compound  symmetry  case  theory  remark  result
Ag₂Ga₉Mg₃  C2/m, monoclinic  Cu at the Ag position, 1 in 4  r²SCAN  -  electronic density of states near the Fermi level (within about 0.4 eV) 0.262 states/eV per atom
Ag₂K₃RbSb₂  Pm, monoclinic  neutral Sb-on-Ag antisite defect, 32-atom cell, from the pure elements  SevenNet-0 (machine-learned potential)  -  E_form 0.08 eV
MgNi4Ga3  R-3m  -  GGA-PBEsol  -  electronic density of states near the Fermi level (within about 0.2 eV) 0.439 states/eV per atom; Hill shear modulus 53.57 GPa; isotropic Young's modulus in the Voigt–Reuss–Hill (VRH) scheme 143.6 GPa; c11 259.0 GPa; c12 114.4 GPa; c13 87.59 GPa
C₂Ge₂Si₃  Cm, monoclinic  neutral missing C atom (site 2 of 4), 42-atom cell, from the pure elements  r²SCAN  -  E_form -0.20 eV
AlCu₂S₃  Cc, monoclinic  -  HSE  -  electronic density of states near the Fermi level (within about 0.4 eV) 0.390 states/eV per atom
PrCo2Si2  I4/mmm  -  LDA+U  -  net magnetization 0.15 μB per atom
InMgPt  I4mm, tetragonal  (100) surface plane, 5.2 Å film  HSE  -  electronic density of states near the Fermi level (within about 0.2 eV) 0.310 states/eV per atom
MgB7  C2/m  Be substituting for Mg (2-fold site), 1 in 8  r2SCAN+SOC  doubtful: it includes the strain energy of another functional's geometry  substitutional energy 1.50 eV
Cu₃MnTe₄  P4̄3m, cubic  neutral Cu-on-Mn antisite defect, 32-atom cell, from the pure elements  GGA-PBEsol  -  E_form 0.67 eV
Al₂Cr  I4₁/amd, tetragonal  (001) surface plane, 11.5 Å film  HISS  doubtful: it includes the strain energy of another functional's geometry  surface energy σ 1.13 J/m^2
Br₆Ca₂Mn  C2/m, monoclinic  ultrathin sheet, 2 layers  SCAN  -  effective mass of electrons 1.49 m₀
CuPd₂Sc  I4/mmm, tetragonal  (100) surface plane, 4.0 Å film  HSE  -  WF 3.92 eV
As₃Be₄Na  R3̄m, rhombohedral  neutral missing As atom (4-fold site), 32-atom cell, from the pure elements  MACE-MPA-0 (machine-learned potential)  -  E_form 2.68 eV
HfPt₄ScSi₂  Amm2, orthorhombic  neutral Hf-on-Pt antisite defect (site 2 of 2), 32-atom cell, from the pure elements  HSE  doubtful: it includes the strain energy of another functional's geometry  E_form 2.22 eV
AuBa₂IO₂  R3̄m, rhombohedral  (112̄0) surface plane, 10.8 Å film  HSE  -  average nearest-neighbor distance ⟨d_NN⟩ 2.406 Å; geometric slab thickness excluding atomic radii 9.599 Å; shortest interatomic distance d_min 1.987 Å
In₅Ir  I4/mcm, tetragonal  -  r²SCAN  -  cell length a 7.170 Å; c-axis lattice parameter 10.62 Å; mass density 9.323 g/cm3; average nearest-neighbor distance ⟨d_NN⟩ 2.846 Å; shortest interatomic distance d_min 2.655 Å
CrPt₂  Fmmm, orthorhombic  neutral B interstitial defect, 36-atom cell, Cr-rich  r²SCAN  -  E_form 0.70 eV
In₃N₇Sc₂Y₂  C2/m, monoclinic  neutral missing Sc atom, 42-atom cell  r²SCAN  -  average outward breathing displacement of the defect's nearest neighbours 0.177 Å; maximum change in position of a host atom 0.186 Å
As₂BaCrCu  I4̄m2, tetragonal  (100) surface plane, 8.1 Å film  GGA-PBEsol  -  average nearest-neighbor distance ⟨d_NN⟩ 2.560 Å; geometric slab thickness excluding atomic radii 6.582 Å; shortest interatomic distance d_min 2.310 Å
Al₂InP₂Sb  I4̄m2, tetragonal  (100) surface plane, 8.2 Å film  DFT-LDA  -  ionisation energy 5.01 eV
BMg₃N₃  P6₃/m, hexagonal  (0001) surface plane, 6.7 Å film  HSE  -  computed direct gap E_g,dir 3.155 eV
ordered NbW₀.₅Mo₀.₅  F4̄3m, cubic  neutral missing Nb atom (next to 4 Mo and 4 Nb), 32-atom cell, from the pure elements  GGA-PBEsol  -  E_form 3.59 eV
La2Mo2C3  C2/m  (010) surface, 5.1 Å film  GGA-PBEsol  -  electronic density of states near the Fermi level (within about 0.2 eV) 0.618 states/eV per atom
C₅HfTi₃W  R3m, rhombohedral  neutral missing Ti atom (site 3 of 3), 40-atom cell  r²SCAN  -  electronic density of states near the Fermi level (within about 0.4 eV) 0.300 states/eV per atom